## Cu(100), with half a layer of Cl in fourfold hollows (c(2×2)), recoil ejection of Cu from the surface, kick along the outward normal to the Cu atom, which has 8 Cu-Cu and 2 Cu-Cl bonds to the surface and lies 1.66 Å below the highest atom, 1.01 nm² cell at 0 K, one trajectory after a recoil of 6.634 eV, the departing fragment being the kicked atoms with any ligands that hung on them, less any that have broken away
r2SCAN molecular dynamics results
fragment magnetic moment from atomic-sphere integration, t = 102.3 fs: 0.00 μB
fragment magnetic moment from atomic-sphere integration, t = 126.29 fs: 0.00 μB
fragment magnetic moment from atomic-sphere integration, t = 155.21 fs: 0.00 μB
fragment magnetic moment from atomic-sphere integration, t = 181.21 fs: 0.19 μB

## a-Al2O3 with OH coverage of 7.2 nm⁻², O atom (bonded to C and Hf; O-C 1.40 Å, O-Hf 1.93 Å) of intact adsorbed Hf(OiPr)4, adsorption density 0.45 nm⁻²
HSE06 ΔSCF on r2SCAN+rVV10 geometries results
remark: its lab check passed, but had no case like this; one small patch, and a learned potential made the glass; the surface is metastable, as it has a lower form
EB(O 1s) (adsorbate-free surface E_vac = 0, calibrated to one experimental line): 535.83 eV
O 1s relative binding energy (substrate line set to zero): -0.16 eV

## gaseous MeCpH, name: 1-methylcyclopentadiene
binary-encounter-Bethe (BEB) theory on G0W0 levels//ωB97X-D3(BJ) results
remark: not checked against measurements
electron-impact ionisation rate coefficient for Maxwellian electrons at kT = 2 eV: 5.4e-16 m³/s
electron-impact ionisation rate coefficient for Maxwellian electrons at kT = 3 eV: 3.7e-15 m³/s
electron-impact ionisation rate coefficient for Maxwellian electrons at kT = 5 eV: 2.2e-14 m³/s
electron-impact ionisation rate coefficient for Maxwellian electrons at kT = 10 eV: 1.1e-13 m³/s

## Zr-site Fe in free-standing 1T-ZrS2 single layer
HSE06 results
remark: such sites, shapes and spins missed their lab check
total spin magnetisation (q = -2): 4 μB
Fe–S bond length to the nearest neighbor (q = -2): 2.54 Å
Bader charge of Fe for the defect in charge state -2: 1.19 e

## a-Ga-Zn-O (cation ratio Ga:Zn = 1:2), interstitial H (charge 0; as H on metal; nearest metals Zn at 1.9 Å, Zn at 1.9 Å, Zn at 2.8 Å, Ga at 2.9 Å and Ga at 3.4 Å)
HSE06 results
remark: not checked against measurements; a learned potential made the glass; the structure isn't a minimum in HSE06
negative-U indicator E(q) − [E(q+1) + E(q−1)]/2, positive if this form is never stable, counting only the hydride at -1: 1.78 eV

## hexagonal vanadium nitride (VN) (No. 187), Hf in solid solution, chemical-potential range limited by precipitation of the pure elements or by vacancies forming spontaneously, without other compounds as competing phases
r²SCAN results
remark: this method missed its lab check; this route is in doubt
equilibrium activation energy for diffusion by the V vacancy mechanism, relative to its most stable site (V-rich limit): 6.45 eV
activation energy for V-vacancy-mediated diffusion at equilibrium under N-rich conditions, referenced to the most stable site: 3.74 eV

## O vacancy holding one H in amorphous In-Si oxide (In:Si = 14:1), Fermi level at Ec, μ referenced to ½E[O2] and ½E[H2]
HISS results
remark: a learned potential made the glass; not checked against measurements; some of its traps are shallow in r2SCAN, and may ionise in a larger cell; at some sites another trap is over 1 eV lower
standard deviation of the site-dependent formation energy for the charge state q = -1: 1.1 eV

## intermediate no. 3 in the aqueous H3PO4 reaction that cleaves the Y-O bond of YCl2(H2O)-OY(OH)2(H2O), an Y2O3 cluster model, 3 further explicit waters, etchant at 1 mol/L, a path on which the metal first binds the new group; at this point: with the bond whole and a new group other than water on the metal
B3LYP-D4/C-PCM results
internuclear distance of the scissile Y–O bond to the leaving group: 2.510 Å

## *N2H4 → *NH2NH + *H on CO*-precovered Mo(110), 12.5 CO* nm⁻², supercell area of 1.12 nm²
harmonic transition-state theory on rev-vdW-DF2 results
remark: this method missed its lab check on clean surfaces' barriers
lg(k_fwd/s⁻¹) at 200 °C: 1.3
lg(k_fwd/s⁻¹) at 300 °C: 3.4
lg(k_fwd/s⁻¹) at 400 °C: 4.9
log10 of the reverse rate constant in s⁻¹ at 300 °C, per site at unit coverages: -3.4

## non-crystalline In–Ga–Zn oxide with [In]:[Ga]:[Zn] = 1:1:4, In atom (bonded to 6 O; 3.59 Å from the defect) at an O vacancy with one H 3.4 Å away (charge -1; as H on metal; the missing O was bonded to 1 Ga and 2 Zn; the metals nearest to the vacant site are Zn at 1.6 Å, Zn at 1.7 Å, Zn at 2.1 Å, Zn at 2.2 Å and Zn at 3.3 Å)
HSE06 on r2SCAN geometries results
remark: such values missed their lab check, which had only other elements; a learned potential made the glass; it may ionize in a larger cell; metals trap two of the electrons, and in HSE06 such forms are almost never as stable as charge +1; includes a lasting rearrangement of the glass
indium-115 quadrupolar coupling C_Q: 220 MHz

## a-Ga-Zn-O (cation ratio Ga:Zn = 5:1), Ga atom (bonded to 4 O; to 5 O without the defect; 3.90 Å from the defect) at an O vacancy with one H 2.1 Å away (charge -1; as H on metal; the missing O was bonded to 3 Ga; the metals nearest to the vacant site are Ga at 1.5 Å, Ga at 1.6 Å, Ga at 2.1 Å, Ga at 3.2 Å and Zn at 3.3 Å)
r²SCAN results
remark: not checked against measurements; a learned potential made the glass; metals trap two of the electrons; without the cell's charged background, about 0.2 eV higher per unit of positive charge; with the core hole its sign may differ
initial-state contribution to the Ga 1s binding energy shift from the average over Ga atoms in the defect-free film: 0.16 eV
initial-state chemical shift of the Ga 1s XPS binding energy from the same atom's defect-free value: 0.04 eV

## gaseous CH3C(CH2)CH3, 10 Pa in N2 diluent (100 Pa)
unimolecular rate theory on r2SCAN-D4//PBE0-D3(BJ) results
remark: the same calculation in ωB97M-V missed its lab check on main-group rates; faster routes may be missing
log10 of the upper limit to the total single-step unimolecular decomposition rate in s⁻¹ at 100 °C: -31.3
log10 of the upper limit to the total single-step unimolecular decomposition rate in s⁻¹ at 200 °C: -21.1
log10 of the upper limit to the total single-step unimolecular decomposition rate in s⁻¹ at 300 °C: -14.3
log10 of the upper limit to the total single-step unimolecular decomposition rate in s⁻¹ at 400 °C: -9.5

## transition state of the gas-phase oxidative addition Rh(Me-amd)(CO)2 + N2H4 → Rh(Me-amd)(NH2)2(CO)2, singlet path; Me-amd: N,N'-dimethylacetamidinate
ωB97X-D3(BJ) results
remark: spin-contaminated
r_N–N (bond being broken): 2.07 Å
Mayer bond-order index for the dissociating N-N bond: 0.58
transition-state Rh-N separation for the shorter forming bond: 1.98 Å
shorter forming Rh-N bond, Mayer bond order: 0.72
Rh-N distance of the longer forming bond: 2.19 Å
MBO(Rh-N), longer forming bond: 0.62

## non-crystalline In–Ga–Zn oxide with [In]:[Ga]:[Zn] = 2:3:1, O atom (bonded to 3 In; 2.86 Å from the defect) at an O vacancy holding one H (charge +1; as H on metal; the missing O was bonded to 2 In, 1 Ga and 1 Zn; nearest metals Ga at 2.1 Å, In at 2.2 Å, Zn at 2.3 Å, In at 2.9 Å and Ga at 3.5 Å)
r²SCAN results
remark: not checked against measurements; a learned potential made the glass; without the cell's charged background, about 0.2 eV higher per unit of positive charge; with the core hole its sign may differ
initial-state contribution to the O 1s binding energy shift from the average over O atoms in the defect-free film: -0.31 eV
initial-state chemical shift of the O 1s XPS binding energy from the same atom's defect-free value: 0.13 eV

## Ga vacancy near the interface of Si3N4 on polar Al0.25Ga0.75N, Al0.25Ga0.75N side of interface 1 (metal face (0001), against Si3N4), 5.8 Å deep, coordinated by 4 N
TASK results
remark: one site in one model; a metastable level in HSE06; the defect moves or rebonds away from this site; the same calculation in HSE06 missed its lab check
Et − Ev (+3/+2), Al0.25Ga0.75N: 0.54 eV
Et − Ev (+2/+1), Al0.25Ga0.75N: 0.54 eV

## gaseous W(NtBu)(NMe2), name: (tert-butylimido)(dimethylamido)tungsten
binary-encounter-Bethe (BEB) theory on G0W0 levels//ωB97X-D3(BJ) results
remark: not checked against measurements; a ground state's spin is unsure
electron-impact total ionization cross section (TICS) at 8 eV: 0.212 Å²
electron-impact total ionization cross section (TICS) at 10 eV: 1.38 Å²
electron-impact total ionization cross section (TICS) at 12 eV: 2.97 Å²
electron-impact total ionization cross section (TICS) at 15 eV: 6.31 Å²
electron-impact total ionization cross section (TICS) at 20 eV: 12.9 Å²
electron-impact total ionization cross section (TICS) at 30 eV: 21.8 Å²

## α-In2Se3-type monolayer of Ga2SSe2 (S-Ga-Se-Ga-Se from the bottom), also polar but AbBaC-stacked, relaxed at its own lattice parameter, the polar form meaning the one with its fourfold metal underneath
r2SCAN+rVV10 results
remark: not checked against measurements
energy relative to the polar phase: 2.29 meV per 5-atom cell

## monoclinic (P21/c) HfO2 with Sc on 6.25% of the cation sites and compensating vacancies on 1.56% of the O sites, clamped to the polar phase's (001) plane at +1% biaxial strain, in its own lowest orientation, one quasi-random Hf30Sc2O63 cell
HSE06 on r2SCAN+rVV10 geometries results
remark: not checked against measurements
energy above the polar Pca2_1 film: -61.7 meV per formula unit

## fluorinated bixbyite In2O3(111), with 10.1 F per nm², recoil ejection of InF from the surface, kick along the outward normal to the group InF as a whole with ligands that it shared with its neighbours, which has 2 In-O, 3 In-F and 1 F-In bonds to the surface and whose In lies 1.32 Å below the highest atom, 1.78 nm² cell at 0 K
PBEsol on r2SCAN geometries results
remark: not checked against measurements
energy required to fully detach neutral InF without re-optimisation of either fragment: 9.01 eV

## ZnTe (F-43m) with I on 6.25% of the Te sites (1.1×10²¹ cm⁻³), periodic array of neutral dopants, at the undoped r2SCAN+rVV10 lattice, no spin-orbit coupling
r²SCAN results
remark: not checked against measurements
energy separation of the L valley from the lowest conduction band minimum in the undoped crystal: 0.355 eV
conduction valley shift (EL − Ec)_doped − (EL − Ec)_undoped: 0.025 eV

## H interstitial near the o-Hf0.5Zr0.5O2(100)/a-Al2O3 interface, site 6.5 Å deep in the orthorhombic Hf0.5Zr0.5O2 from interface 1, bound to 1 O (charge +1) or to 1 Hf + 1 Zr (charge -1)
HISS results
remark: one site in one model; the H stays a proton, with its electrons on the stack's own atoms; its depth differs with its charge; the same calculation in HSE06 missed its lab check
U_eff = E(q+1) + E(q−1) − 2E(q) at q = 0: -2.87 eV

## non-crystalline In–Ga–Zn oxide with [In]:[Ga]:[Zn] = 5:1:3, O atom (bonded to 2 In and 2 Zn at 1.97 to 2.23 Å), defect-free, melt-quenched sample 6
HSE06 on r2SCAN geometries results
remark: such values missed their lab check; a learned potential made the glass; the sign means little, as η is near 1
oxygen-17 quadrupolar coupling C_Q: 2.03 MHz

## germanium monovacancy near the interface of GeO2 with the (001) face of germanium, 5.1 Å on the Ge side of interface 1, site bonded to 4 Ge atoms
HSE06 results
remark: one site in one model; shallow levels aren't counted
stable charge state q for EF = EV (Ge): 0.00 e
defect charge state with the Fermi level at the Ge conduction band edge: -2 e

## 4H-silicon carbide, Al(Si)-Si(C) pair, 4H polytype, charge 0, spin 1/2, on the quasi-cubic site of C and the quasi-cubic site of Si, about C3v symmetry, nucleus: Al with 3 C at 1.93 Å and 1 Si at 2.36 Å, part of the defect, 2.36 Å from the atom with the most spin
HSE06 results
remark: the isotropic part lacks core polarization
²⁷Al Fermi contact coupling A_iso: -21.3 MHz
²⁷Al anisotropic hyperfine constant b (A∥ = a + 2b): 18.1 MHz

## cubic zirconium carbide (ZrC) (No. 225), iridium diffusing by the vacancy mechanism, on the Zr sublattice, in a pair with one Zr vacancy
PBEsol on r2SCAN geometries results
remark: not checked against measurements; a lower path may be missing; activation energies built on it missed their lab check
3D migration barrier: 5.91 eV
energy of the highest solute–vacancy exchange transition state above the lowest-energy solute–vacancy pair: 5.76 eV

## hydroxylated rutile SnO2(110), with 4.7 terminal OH and 4.7 bridging OH per nm², reaction O-H* + Sn(NEtMe)4 → O-Sn(NEtMe)3* + HNEtMe (first ligand exchange), 1.29 nm² cell
r2SCAN+rVV10 results
remark: this method missed its lab check on barriers; a barrierless path may exist; a lower path may exist; crowded by its periodic images; other bonds change too; sensitive to the slab's thickness
activation barrier from the adsorbed state: 0.00 eV
transition-state energy relative to the separated reactants: -1.07 eV
reverse reaction barrier relative to the adsorbed product state: 0.92 eV

## diamond (carbon), B(i), net magnetization 0 μB (q = +1), 1 μB (q = 0), metastable geometry for q = +1
HISS results
remark: such values missed their lab check
Franck–Condon relaxation energy in charge state +1 after a vertical transition from charge state 0: 0.17 eV
electron–phonon coupling strength (Huang–Rhys factor) in charge state +1, from the geometry of charge state 0: 2.0
ħΩ (charge +1, +1/0 configuration coordinate): 85 meV
Franck–Condon relaxation energy in charge state 0 after a vertical transition from charge state +1: 0.13 eV
electron–phonon coupling strength (Huang–Rhys factor) in charge state 0, from the geometry of charge state +1: 1.8
ħΩ (charge 0, +1/0 configuration coordinate): 74 meV

## a-Al2O3/a-InGaZn4O7 stack, O vacancy with added F (charge +1; 1.0 Å into the amorphous InGaZn4O7 from the interface; nearest its centre are F at 0.0 Å, In at 2.1 Å and In at 2.1 Å) in a stack
PBEsol on HSE06 geometries results
remark: atoms' shifts narrowly missed their lab check; one small model of the interface; includes a wider rearrangement of the stack
defect-induced initial-state Zn 2p core-level shift for one atom 2.7 Å from the defect center: 0.17 eV
defect-induced initial-state Zn 2p core-level shift for one atom 2.8 Å from the defect center: 0.73 eV
defect-induced initial-state Al 2p core-level shift for one atom 2.8 Å from the defect center: 0.05 eV
defect-induced initial-state O 1s core-level shift for one atom 3.1 Å from the defect center: 0.47 eV
defect-induced O 1s BE shift without final-state effects (one atom 3.4 Å from the defect center, lower signed value of the 2 site types there): 0.21 eV
defect-induced O 1s BE shift without final-state effects (one atom 3.4 Å from the defect center, higher signed value of the 2 site types there): 0.62 eV

## interstitial C near the interface of Al2O3 on 4H-SiC(0001), 0.6 Å into the amorphous Al2O3 from interface 2, the C face, (000-1), of 4H-SiC against Al2O3, bonded to 1 C + 1 O at charge +2, bonded to 1 Al + 1 C + 1 O at charge -4
HSE06 results
remark: one site in one model; a metastable level; this method missed its lab check
+2/+1 trap level above the valence band edge of 4H-SiC: 0.78 eV
ε(+2/+1) relative to the conduction band minimum of 4H-SiC, measured downward: 2.35 eV
trap energy ET − EV for the +2/+1 transition, with respect to the a-Al2O3 valence band: 3.17 eV
depth of the (+2/+1) defect level below the conduction band edge of amorphous Al2O3: 2.27 eV

## diamond cubic Si (Fd-3m), S on Si's site next to Zn on Si's site, charge +1, spin 1/2, about Cs symmetry, nucleus: Si with 4 Si at 2.35 to 2.36 Å, 3.81 Å from the atom with the most spin, mean of 2 alike, the lower in isotropic coupling's size of 2 such
HSE06 results
remark: probably depends on the cell's size
integrated spin magnetization in the atom's Voronoi volume: 0.015 electrons
site-projected net spin of s character (PAW sphere): 0.001 electrons
l = 1 component of the spin population in the atom's PAW sphere: 0.007 electrons

## amorphous Ga-Zn oxide (Ga:Zn = 1:5), O atom (neighbours Zn at 2.01 Å (which has 4 O), Zn at 2.01 Å (4 O), Zn at 2.02 Å (4 O), Zn at 2.06 Å (4 O)), defect-free, quenched sample 4, 1 eV broadening, energy scale calibrated to ZnO's measured peak
r2SCAN with half a core hole results
remark: not checked against measurements; a learned potential made the glass
oxygen K-edge photoabsorption cross section at peak 1 of 4: 1.23 Mb
peak absorption cross section at the oxygen K edge (2nd peak out of 4): 1.20 Mb
maximum cross-section of the 3rd of 4 peaks in the O K-edge absorption spectrum: 0.51 Mb
cross section at the 4th of 4 maxima in the O K-edge XANES: 0.41 Mb

## TiSi (Pnma), interstitial O next to a vacancy of Ti
RPBE results
remark: not checked against measurements
E_f − E_f,min for O sites, Ti-rich limit bounded by zero native defect formation energy: 5.19 eV
E_f − E_f,min for O sites, Si-rich limit bounded by zero native defect formation energy: 0.00 eV
formation energy relative to the most stable O site, at the midpoint of the chemical potential range: 1.99 eV